Simulation summary

| Crystal | Symmetry | System | Method | Remark | Quadrupole coupling eQVzz/h of ¹¹⁵In [MHz] | Net spin on the atom (in its Voronoi cell) [electrons] |
|---|---|---|---|---|---|---|
| bixbyite In2O3 | No. 206 | Be(In), charge 0, spin 1/2, on the In site with 6 O at a mean 2.19 Å, about C1 symmetry, nucleus: In with 6 O at 2.18 to 2.20 Å, 3.7 Å from the atom with the most spin | DD-PBE0 on HSE06 geometries | a lower, rearranged state exists | 151 | -0.001 |